Calculated properties

Formula, Space group, System, Theory, Remark, Result
CuAu-ordered GaAlN2, "P-4m2, No. 115", strained +3.38% in shear between [100] and [001], DFT-PBEsol, -, strain energy E_s 6.319 meV per atom; τ 5.473 GPa
ScAlN2, "Pmc21, No. 26", under uniaxial strain of -0.75% in the [010] direction, PET-MAD-S 1.6 (machine-learned potential), doubtful: it relaxed to a cell whose proportions differ from the given one's by over 8%, strain energy E_s 0.229 meV per atom; uniaxial stress (tension positive) -0.914 GPa
Ti3Ag, Pm-3n, -1% biaxial strain in the (001) plane, EAM (force field), -, strain energy E_s 2.515 meV per atom; mean in-plane stress σ_∥ (positive = tensile) -2.235 GPa
AgAlSe2, "P3m1, No. 156", (0001)-plane biaxial strain: -0.5%, PET-OMat-S (machine-learned potential), -, strain energy E_s 0.379 meV per atom; mean in-plane stress σ_∥ (positive = tensile) -0.556 GPa
K2AgSbO4, "I-4, No. 82", "under biaxial strain of +2% in the (001) plane, other dimensions fixed", DFT-r2SCAN, -, strain energy E_s 4.994 meV per atom; mean in-plane stress σ_∥ (positive = tensile) 2.079 GPa
CuAl, "Pm-3m, No. 221", (001)-plane biaxial strain: +0.8%, DFT-PBEsol, "doubtful: the k-mesh, or the interpolation on it, may be too coarse", strain energy E_s -1.614 meV per atom; mean in-plane stress σ_∥ (positive = tensile) -2.372 GPa
rock-salt ZnO, Fm-3m, -0.5% uniaxial strain along [001], AM05, -, strain energy E_s 0.116 meV per atom; uniaxial stress (tension positive) -0.818 GPa
MgGeP2, "P-4m2, No. 115", "ε = -1.5% along [100], all other strain components zero", PET-OMat-S (machine-learned potential), -, strain energy E_s 2.039 meV per atom; uniaxial stress (tension positive) -1.867 GPa
BaAgAuF6, "C2, No. 5", strained +6.75% in shear between [001] and [010], DFT-PBEsol, -, strain energy E_s 0.871 meV per atom; τ 0.249 GPa
Sn3Ge8Pb, "P3m1, No. 156", "under biaxial strain of -2.25% in the (11-20) plane, other dimensions fixed", r²SCAN+rVV10, -, strain energy E_s 13.27 meV per atom; mean in-plane stress σ_∥ (positive = tensile) -3.692 GPa
4H-ZnS, "P63mc, No. 186", "ε = +1.6% along [0001], all other strain components zero", DFT-PBEsol, -, strain energy E_s 1.960 meV per atom; uniaxial stress (tension positive) 2.274 GPa
In2Ga6Se7S, "P3m1, No. 156", "under biaxial strain of +1% in the (0001) plane, other dimensions fixed", rVV10, -, strain energy E_s 1.599 meV per atom; mean in-plane stress σ_∥ (positive = tensile) 0.934 GPa
Na3Li3TePo2, "Imm2, No. 44", under uniaxial strain of +1.5% in the [001] direction, PBEsol+D3(BJ), -, strain energy E_s 0.555 meV per atom; uniaxial stress (tension positive) 0.427 GPa
MnAlSn, Pnma, +1.6% biaxial strain in the (001) plane, DFT-r2SCAN, -, strain energy E_s 4.182 meV per atom; mean in-plane stress σ_∥ (positive = tensile) 2.700 GPa
ZnCdSn2P2As2, "C2, No. 5", "ε = +3% along [001], all other strain components zero", DFT-r2SCAN, -, strain energy E_s 6.304 meV per atom; uniaxial stress (tension positive) 2.621 GPa
MgHgZnSe3, P3m1, "-3% biaxial strain in the (11-20) plane, other dimensions held", DFT-PBEsol, -, strain energy E_s 18.27 meV per atom; mean in-plane stress σ_∥ (positive = tensile) -3.995 GPa
3R-AgInO2, -, (11-20)-plane biaxial strain: +0.8%, DFT-r2SCAN, -, strain energy E_s 1.448 meV per atom; mean in-plane stress σ_∥ (positive = tensile) 2.100 GPa
Li2MgCdBiSb, "Pmm2, No. 25", strained +3.6% in shear between [001] and [100], DFT-PBEsol, -, strain energy E_s 2.659 meV per atom; τ 0.947 GPa
Na2HgSiS4, "I-42m, No. 121", under uniaxial strain of -4.5% in the [110] direction, DFT (LDA), -, strain energy E_s 10.21 meV per atom; uniaxial stress (tension positive) -3.018 GPa
In2Ga2SSe3, "Pm, No. 6", (001)-plane biaxial strain: -2%, r²SCAN+D3(BJ), -, strain energy E_s 7.012 meV per atom; mean in-plane stress σ_∥ (positive = tensile) -2.214 GPa
MgMoN2, "P63/mmc, No. 194", under uniaxial strain of +2% in the [0001] direction, PET-OMAD-S (machine-learned potential), -, strain energy E_s 5.565 meV per atom; uniaxial stress (tension positive) 9.270 GPa
CsK3AuCl3, "Pm-3m, No. 221", (111)-plane biaxial strain: +3%, SCAN+rVV10, -, strain energy E_s 3.210 meV per atom; mean in-plane stress σ_∥ (positive = tensile) 0.515 GPa
AgNi2AlO4, "I-42m, No. 121", "under biaxial strain of +2.4% in the (110) plane, other dimensions fixed", SevenNet-l3i5 (machine-learned potential), -, strain energy E_s 10.21 meV per atom; mean in-plane stress σ_∥ (positive = tensile) 5.208 GPa
FeRu3Ga12, "Amm2, No. 38", "under biaxial strain of +3.6% in the (001) plane, other dimensions fixed", DFT-r2SCAN, -, strain energy E_s 35.07 meV per atom; mean in-plane stress σ_∥ (positive = tensile) 8.393 GPa
ZrCu2Ni2Ga, Imm2, +0.5% biaxial strain in the (001) plane, PET-OMat-S (machine-learned potential), -, strain energy E_s 0.378 meV per atom; mean in-plane stress σ_∥ (positive = tensile) 0.857 GPa
NiAs-type BaO, "P63/mmc, No. 194", (10-10)-plane biaxial strain: -1%, AM05, -, strain energy E_s 1.778 meV per atom; mean in-plane stress σ_∥ (positive = tensile) -1.413 GPa
SiC, P3m1, +1.5% biaxial strain in the (11-20) plane, Tersoff (force field), -, strain energy E_s 7.938 meV per atom; mean in-plane stress σ_∥ (positive = tensile) 8.178 GPa
TlTeS, P1, +0.75% biaxial strain in the (001) plane, r²SCAN+SOC, -, strain energy E_s 0.223 meV per atom; mean in-plane stress σ_∥ (positive = tensile) 0.155 GPa
Ga4AsPSb2, I-4, "+1.5% uniaxial strain along [100], other dimensions held", DFT-r2SCAN, -, strain energy E_s 1.826 meV per atom; uniaxial stress (tension positive) 1.556 GPa
CuGaSeTe, "I212121, No. 24", (100)-plane biaxial strain: +2.4%, vdW-DF3-opt2, -, strain energy E_s 5.181 meV per atom; mean in-plane stress σ_∥ (positive = tensile) 1.570 GPa
HgMoO4, "C2/c, No. 15", (100)-plane biaxial strain: +2.4%, r²SCAN+SOC, -, strain energy E_s 3.947 meV per atom; mean in-plane stress σ_∥ (positive = tensile) 1.830 GPa
Ga2NAs, "P-4m2, No. 115", strained +1.5% in shear between [110] and [001], DFT-r2SCAN, -, strain energy E_s 0.864 meV per atom; τ 1.133 GPa